According to r2SCAN+D3(BJ), In substituting for Ge (next to 1 Ge and 3 P) in Ge3AsP2 [C2/m] (1 in 18) (remark: doubtful) has a total spin moment ms of the cell of 0.500 Bohr magnetons and a maximum local spin moment of 0.041 Bohr magnetons.
At the r2SCAN level, In3Al5N8 [Cm, No. 8] shows a lattice parameter a of 12.02 Å, a unit cell dimension b of 3.249 Å and a unit-cell edge length c of 11.38 Å.
According to PBEsol, a F_O center in Hf3O [P6322, No. 182] (1 of 6 replaced) has a density of states within about 0.4 eV of the Fermi energy of 0.543 states/eV per atom.
At the PBEsol level, the (010) face of La2ZnTiO6 [P21/c, No. 14] (8.4 Å thick film) shows an EA of 2.85 eV.
According to LAK, a Li_i (q = 0) center in GeSi11 [C222, No. 21] (in the germanium-rich limit, using a cell of 24 atoms) (remark: doubtful: it includes the strain energy of another functional's geometry) has a defect formation enthalpy ΔHf of 0.78 eV.
At the PBEsol level, ScMg2Cu2 [P-1, No. 2] (remark: doubtful: the cells may differ in a second way, such as a distortion that only some of them made, so their differences needn't come from the stated change) shows an average distance d_avg from Sc to the 6 nearest atoms of 2.659 Å.
According to PBEsol, a neutral O vacancy (3-fold site) in MnWO4 [Cmcm] (36-atom cell, from the pure elements) (remark: not the ground state) has a defect formation enthalpy ΔHf of 5.37 eV.
At the PBEsol level, an Y_Pu center in C15 PuIr2 (1 of 8 replaced) shows a lattice parameter a of 7.481 Å, an average distance from the dopant site to its 16 nearest neighbors of 3.153 Å and a relative change in volume per atom of 0.107 %.